Computed values

When ordered In₀.₂Ga₀.₆Al₀.₂P in No. 160 (+2.25% (0001) biaxial strain, out-of-plane dimension fixed) is calculated with PBEsol, the electron effective mass is 0.14 m₀.

We ran MACE-MPA-0 (machine-learned potential) on TiSi2O6 in C2 (-0.5% biaxial strain in the (100) plane) and found that its strain energy per atom is 0.179 meV per atom and its average of the two in-plane principal stresses (tension taken as positive) is -0.382 GPa.

We ran PBEsol on ordered Hf₀.₂₅Zr₀.₂₅Ti₀.₅O₂ in No. 82 (biaxial ε∥ = +0.5%, (001) plane) and found that its theoretical min. direct gap is 3.175 eV.

When ordered PdCoGe₀.₅Si₀.₅ in No. 187 (at the lattice parameters of Pd₂Ir₂GeSi) is calculated with PBE, the density of states within about 0.2 eV of the Fermi energy is 0.719 states/eV per atom, the spin polarization near the Fermi level is -50.81 % and the maximum atom-resolved spin moment is 1.394 μ_B.